Simulation summary

Compound & Space group & Case & Method & Remark & Result \\
\hline
antiferrodistortive strontium titanium oxide & - & nickel substitutional on titanium, charge -1, spin 1/2, about C1 symmetry, nucleus: Ti with 6 O at 1.84 to 2.04 Å, 3.88 Å from the atom with the most spin, mean of 2 alike & HSE06 & not checked against measurements; some of the distortion may be the host's own & ⁴⁷Ti quadrupolar coupling constant -17.4 MHz; nuclear quadrupole coupling asymmetry η 0.24 \\
HZO & No. 7 & titanium substitutional on hafnium complexed with a gallium substitutional on hafnium, polar orthorhombic phase, Hf and Zr in alternate (001) planes, charge 0, spin 1/2, about C1 symmetry, nucleus: Ti with 7 O at 1.85 to 2.38 Å, part of the defect, 1.85 Å from the atom with the most spin & DD-PBE0 on HSE06 geometries & not checked against measurements; a lower, rearranged state exists; the sign means little, as η is near 1 & ⁴⁷Ti quadrupolar coupling constant -41.4 MHz \\